wurtzite GaN (P63mc), interstitial Ir, net spin 1 μB at charge +2 and 0 μB at charge +1 by DD-r²SCAN (remark: one charge is never the lowest (negative U); such barriers missed their lab check, and real ones can be far lower) → classical electron-capture energy barrier from the crossing of the configuration-coordinate curves, initial charge +2 1.24 eV, Marcus barrier for conduction-band electron capture by the +2 charge state 1.46 eV, classical thermal barrier for hole capture from the 1D configuration-coordinate model, starting charge state +1 0.20 eV, Marcus hole-capture barrier, q = +1 0.13 eV
the gas-phase dissociation LuS⁺ → Lu⁺ + S by ωB97M-V//ωB97X-D3(BJ) (remark: not checked against measurements) → ΔE_diss(0 K) 3.39 eV
hydroxylated α-Al2O3(1-102), with 4.1 terminal OH and 4.1 bridging OH per nm², reaction O-H* + SiMe3(NMe2) → O-SiMe3* + HNMe2 (first ligand exchange), 1.22 nm² slab cell by r²SCAN+rVV10 (remark: this method missed its lab check on barriers; other bonds change too; the saddle may be that of another motion) → barrier height referenced to the adsorbed state 0.25 eV, ΔE‡ measured from the infinitely separated reactants -0.61 eV, energy barrier of the reverse surface reaction, from adsorbed products 0.99 eV, overall activation energy, largest rise from any state to a later one, with desorption included 0.59 eV
β-Si3N4(0001) with mixed OH/NH termination (6.0 and 6.0 groups per nm², respectively), bis(cyclopentadienyl)ruthenium adsorbed, lateral cell area: 1.50 nm² by transition-state theory on HSE06-D3(BJ)//r²SCAN+rVV10 (remark: not checked against measurements; the slab has a lower form) → Ea(molecular desorption, 250 °C) in the Arrhenius rate law 0.59 eV, log10(k_des/s⁻¹) for molecular desorption at 150 °C 9.7, log10(k_des/s⁻¹) for molecular desorption at 250 °C 11.0, log10(k_des/s⁻¹) for molecular desorption at 350 °C 11.9, log10(k_des/s⁻¹) for molecular desorption at 450 °C 12.6
tetragonal magnesium difluoride, silicon atom occupying a fluorine lattice site (Si_F) by r²SCAN with HSE06 band edges (remark: an unsure finite-size correction) → ZPL (h⁺ capture at q = +2) 5.21 eV, dFC (hole capture, initial charge state +2) 2.71 eV, average vibrational quantum for hole capture by a center of charge +2 44 meV, lower bound on the Huang–Rhys factor S for hole capture in charge state +2 60.9, classical barrier ΔEb for non-radiative hole capture in the +2 charge state 0.58 eV, PL FWHM (300 K, hole capture, initial charge +2) 0.98 eV
β-carborundum, aluminum atom occupying a silicon lattice site (Al_Si), charge state -1 by PBEsol → Al self-force constant (same in all directions) 19.2 eV/Å²
amorphous InGaZnO4 (cooled at 270 K/ps), Ga atom (neighbours O at 1.87, 1.87 and 1.91 Å; H at 1.51 Å; nearest metal In at 2.96 Å; 1.51 Å from the defect) at an O vacancy holding one H (charge -1; as H on metal; the missing O was bonded to 2 In and 1 Ga; nearest metals Zn at 1.7 Å, In at 2.0 Å, In at 2.5 Å, Zn at 3.0 Å and Ga at 3.5 Å) by HSE06 on r²SCAN geometries (remark: such values missed their lab check; a learned potential made the glass; it may ionize in a larger cell; metals trap two of the electrons, and in HSE06 such forms are almost never as stable as charge +1) → ⁷¹Ga NMR quadrupolar coupling parameter C_Q -39.9 MHz, EFG tensor asymmetry 0.34
bare Co(0001), ordered monolayer of the alcohol C8H18O (R-OH → RO* + ½ H2, R = octyl), 5.44 molecules per nm², 2 per cell by optB88-vdW on rev-vdW-DF2 geometries (remark: not checked against measurements; noisy by about 0.05 eV) → WF of the uncoated surface 5.23 eV
H_i in a-In-Ga-Zn-O (In:Ga:Zn = 1:1:2), charge state -1, H bonded to Ga (1.56 Å) and In (2.42 Å), closest O 2.43 Å away from H by r2SCAN (remark: a learned potential made the glass; this method's wavenumbers just missed their lab check) → harmonic ν_max of H 1852 cm⁻¹, net charge on H by Bader partitioning -0.43 e
TaF5 + SiH4 → Ta(SiH3)F4 + HF (silylation, gas phase) by transition-state theory with Eckart tunneling on PW6B95-D3(BJ)//ωB97X-D3(BJ) (remark: not checked against measurements) → decadic logarithm of the reaction rate constant in cm³ per molecule per second at 100 °C in the high-pressure limit -37.9, decadic logarithm of the reaction rate constant in cm³ per molecule per second at 200 °C in the high-pressure limit -32.4, decadic logarithm of the reaction rate constant in cm³ per molecule per second at 300 °C in the high-pressure limit -28.8, decadic logarithm of the reaction rate constant in cm³ per molecule per second at 400 °C in the high-pressure limit -26.3
hydrogenated amorphous silicon carbonitride (SiCN:H) with 21% H (modelled as Si46N32C26H28), one HF molecule, at one cell's lowest site, centred 2.26 Å from the nearest atom of the undisturbed glass, closest contact H to N 1.64 Å, at rest by r²SCAN+rVV10 (remark: the glass is a bond-switching model; for the intact gas, which may also react with the glass) → highest harmonic frequency of the guest (host atoms fixed) 2780 cm⁻¹, harmonic vibrational frequency of the guest's 2nd highest mode with the glass atoms frozen 980 cm⁻¹, harmonic wavenumber ν̃ of the 3rd highest guest mode in a rigid glass matrix 910 cm⁻¹, rigid-host harmonic frequency ω of guest mode 4 (in descending order of frequency) 200 cm⁻¹, rigid-host harmonic frequency ω of guest mode 5 (in descending order of frequency) 130 cm⁻¹, rigid-host harmonic frequency ω of guest mode 6 (in descending order of frequency) 80 cm⁻¹
wurtzite AlN carrying Hf on the cation sublattice at 2.08% site occupancy and C on the anion sublattice at 2.08% site occupancy, stress-free, Al47HfCN47 SQS supercell, one configuration by HSE06 (remark: the same calculation in r2SCAN+rVV10 missed its lab check) → optical dielectric constant normal to the c-axis 4.23, ε∞,∥ 4.45
Al0.67Sc0.33N (wurtzite), Ga content 16.7% of cation sites, stress-free, Al24Sc16Ga8N48 SQS supercell, one configuration by r²SCAN+rVV10 → mean Z*⊥(Al), perpendicular to c 2.65 e, mean BEC of Al along c 2.73 e, mean Z*⊥(Sc), perpendicular to c 3.01 e, mean BEC of Sc along c 3.27 e, mean Z*⊥(Ga), perpendicular to c 2.66 e, mean BEC of Ga along c 2.86 e
6-atom W cluster on bare WC(0001), ending in W, adsorbed without reacting with the surface by RPBE (remark: the same calculation in r2SCAN+rVV10 missed its lab check; a larger cell may hold a lower, longer shape) → energy of the heaped or upright form less the flat-lying form 0.95 eV
OH-covered Cu2O(100) (5.6 bridging OH per nm²), a model for native Cu oxide, reaction O-[C6H11]* + HfCl4 → O-HfCl3* + [C6H11]Cl at a full inhibitor layer of 3-hexyne (bound by hexyne + H* → C6H11*; 2.8 per nm²), less one molecule per cell,, lateral cell area: 1.43 nm² by r²SCAN+rVV10 (remark: a surface atom is drawn up, over an unknown barrier; an unconfirmed saddle; other bonds change too) → transition-state C–Cl distance (reacting atoms) 1.72 Å, transition-state Hf–O distance (reacting atoms) 1.84 Å, transition-state C–O distance (reacting atoms) 2.25 Å, transition-state Hf–Cl distance (reacting atoms) 3.71 Å
reaction 20/3 Al3Sc(s) + Sc(acac)3(g) → 5 Al4C3(s) + 2 Sc2O3(s) + 11/3 ScH2(s) + 41/6 H2(g), acac: acetylacetonate by RPBE//rev-vdW-DF2 (remark: this method missed its lab check, putting depositions too far uphill) → ΔEel for the reaction -10.64 eV, thermodynamic driving force as ΔG of reaction at 200 °C, each gas at 1 bar -14.64 eV, thermodynamic driving force as ΔG of reaction at 300 °C, each gas at 1 bar -14.93 eV, thermodynamic driving force as ΔG of reaction at 400 °C, each gas at 1 bar -15.25 eV
Si substituting for Rh at the Σ3 (111)[1-10] symmetric tilt grain boundary in RhAl with the CsCl structure, A = 0.61 nm² per solute by RPBE (remark: not checked against measurements; the fracture surfaces are metastable) → solute-induced change in the work of separation per solute atom in the Rice-Wang model, lowest-energy site on either fracture surface (negative = embrittling) -1.13 eV
the reactant complex of the gas-phase ligand exchange Ti(CH3)Cl3 + AlH3 → TiHCl3 + AlH2(CH3), singlet by ωB97X-D3(BJ) → ΔS with respect to the free reactants at 298 K and 1 bar -147.9 J/(mol K), titanium–aluminum interatomic distance for the additional bond joining the reactants 2.98 Å, MBO of the extra Ti–Al bond between the two reactants 0.24, chlorine–aluminum interatomic distance for the additional bond joining the reactants 2.23 Å, MBO of the extra Cl–Al bond between the two reactants 0.70, Σq_Hirshfeld (atoms of reactant 1) 0.03 e
RuAl (Pm-3m), randomly placed interstitial C atoms, 11.8 per 100 lattice sites by PBEsol → calculated density 7.69 g cm⁻³, volume dilatation referred to a perfect lattice of as many sites (uncertain by no less than 0.5 percentage points) 7.1 %
originally bare rutile-type SnO2(110) slab with 2.3 O nm⁻² removed and 2 Cl added in place of each, removal of one surface atom as SnCl4(g), lateral cell area of 1.29 nm² by HSE06//r²SCAN+rVV10 (remark: not checked against measurements; an upper bound; sensitive to the slab's thickness) → removal energy of the most easily removed site found, with surface species providing any ligands 7.35 eV
α-titanium (P63/mmc), lattice vacancy (Va_Ti) by r2SCAN (remark: the same calculation in PBEsol missed its lab check) → trace of the relaxation volume tensor -6.6 Å3, rate of change of formation energy with (001) in-plane biaxial tensile strain 31 meV/%, strain coefficient of the formation energy for uniaxial stress along [100], tension positive 10 meV/%
initially bare Mo(110), after adsorbing 4.8 F per nm², removal of one surface atom as MoF4(g), 0.84 nm² cell by r²SCAN+rVV10 (remark: not checked against measurements; an upper bound) → removal energy of the most easily removed site found, with surface species providing any ligands 7.82 eV
three-step thermal ALD of CoSi2 with Co2(CO)8, SiCl4 and H2 pulses, in that order, on Si-terminated CoSi2(111), doses: 10 Pa for 2 s then 100 Pa for 10 s then 100 Pa for 10 s, with 5 s purges by a mean-field microkinetic model on optB88-vdW//rev-vdW-DF2 (worse than guessing on published processes) (remark: this model missed its lab check; growth from the precursor alone may be false; the model has no sink for the precursor's carbon, so any that stays limits growth; no growth of CoSi2, with solid SiO2 favoured; that may be false, as this functional puts deposition too far uphill) → net per-cycle Co growth at 200 °C 0.00 atoms/nm², net per-cycle Si growth at 200 °C 0.00 atoms/nm²
CuAu-I ordered In0.5Ga0.5As (P-4m2), Ti_i diffusion, an ordered alloy, path: the lowest for long-range travel within one plane, charge +2 by r2SCAN (remark: a rival form or path lies close; not checked against measurements) → migration volume ΔVm = ∂Em/∂P 12.2 Å3, biaxial strain sensitivity of the activation energy for migration, (001) plane, tension positive -30 meV/%, lowest slope of migration energy versus tensile strain among orientations, uniaxial stress along [100] (tetragonal axes) -19 meV/%, max. dE_m/dε over orientations (uniaxial stress ∥ [100], tetragonal cell, tensile ε > 0) -11 meV/%